r2SCAN predicts that cubic Na4HF3 (Pm-3m, No. 221) has a formation energy from the elements of -2.31 eV atom⁻¹.

BEEF-vdW predicts that Cr2FePt9 (P4/mmm) has a formation energy from the elements of -0.22 eV atom⁻¹.

WC predicts that VPt4Si5 (P3m1) (remark: doubtful: it includes the strain energy of another functional's geometry) has a formation energy from the elements of -0.49 eV atom⁻¹.

When PuS (Fm-3m) is measured, the formation enthalpy is -105 kcal/mol (298 K). LDA gives PuS (Pm-3m) (remark: doubtful: it includes the strain energy of another functional's geometry) a formation energy from the elements of -1.63 eV atom⁻¹.

PBEsol predicts that trigonal CsSnBiBr6 (cesium tin bismuth bromide) (P-31c, No. 163) has a formation energy from the elements of -1.15 eV atom⁻¹.

PET-OMat-S (machine-learned potential) predicts that monoclinic Zr2Nb2Ge3 (zirconium niobium germanide) (C2/m, No. 12) has a formation energy from the elements of -0.43 eV atom⁻¹.

r2SCAN predicts that orthorhombic LiNaBi2Ti4O12 (Amm2, No. 38) has a formation energy from the elements of -2.68 eV atom⁻¹.

PBEsol gives rhombohedral NbBi6O12 (niobium bismuth oxide) (R-3, No. 148) a formation energy from the elements of -1.54 eV atom⁻¹.

PBEsol predicts that monoclinic TaMoV2GeSi (Pm, No. 6) has a formation energy from the elements of -0.43 eV atom⁻¹.

SCAN+rVV10 gives monoclinic VSnS2Se2 (C2/m, No. 12) (remark: doubtful: it includes the strain energy of another functional's geometry) a formation energy from the elements of -0.61 eV atom⁻¹.

AM05 gives hexagonal intermetallic TiPt7 (P-6m2, No. 187) (remark: doubtful: it includes the strain energy of another functional's geometry) a formation energy from the elements of -0.38 eV atom⁻¹.

HSE06 gives rhombohedral MgHg3S2Se2 (R3m, No. 160) a formation energy from the elements of -0.56 eV atom⁻¹.

MACE-MPA-0 (machine-learned potential) gives tetragonal intermetallic ZrNi2Cd5 (I4/mmm, No. 139) a formation energy from the elements of 0.02 eV atom⁻¹.

r2SCAN predicts that tetragonal intermetallic LiZrPtIn (P4/nmm, No. 129) has a formation energy from the elements of -0.72 eV atom⁻¹.

PBEsol predicts that Cd5SSeTe3 (R3m) has a formation energy from the elements of -0.43 eV atom⁻¹.

WC predicts that tetragonal Cs2TcFCl5 (I4mm, No. 107) (remark: doubtful: it includes the strain energy of another functional's geometry) has a formation energy from the elements of -1.71 eV atom⁻¹.

PET-OMat-S (machine-learned potential) gives Ta3VCrN5 (R3m) a formation energy from the elements of -0.87 eV atom⁻¹.

SevenNet-0 (machine-learned potential) predicts that rhombohedral Ge3SbO4F3 (R3, No. 146) (remark: doubtful: it includes the strain energy of another functional's geometry) has a formation energy from the elements of -1.55 eV atom⁻¹.

PBEsol predicts that AgScTe2 (I-42d) has a formation energy from the elements of -0.59 eV atom⁻¹.

PBEsol gives tetragonal Pb3CdS4 (lead cadmium sulfide) (I4/mmm, No. 139) a formation energy from the elements of -0.51 eV atom⁻¹.

SCAN gives cubic intermetallic BeTiIrGa (F-43m, No. 216) a formation energy from the elements of -0.68 eV atom⁻¹.

HSE06 predicts that trigonal In3Al3P5Sb (P3m1, No. 156) (remark: doubtful: it includes the strain energy of another functional's geometry) has a formation energy from the elements of -0.40 eV atom⁻¹.

r²SCAN+D3(BJ) gives trigonal In2TeSe (P3m1, No. 156) a formation energy from the elements of -0.54 eV atom⁻¹.

optB88-vdW predicts that tetragonal Ba7Bi3O2 (barium bismuth oxide) (I4/mmm, No. 139) (remark: doubtful: it includes the strain energy of another functional's geometry) has a formation energy from the elements of -1.75 eV atom⁻¹.